Computed values

We ran HSE06 hybrid DFT on erbium on the aluminum site (ErAl) in Al7BN8 (Cm) (atomically ordered alloy, substitution at the 4b Wyckoff site, 4 neighbouring N atoms, average site–N distance 1.90 Å) (remark: this charge state isn't settled) and found that its nearest-neighbor Er-N distance (charge state -2) is 2.17 Å and its Er displacement from the ideal lattice site, charge state -2 is 0.17 Å.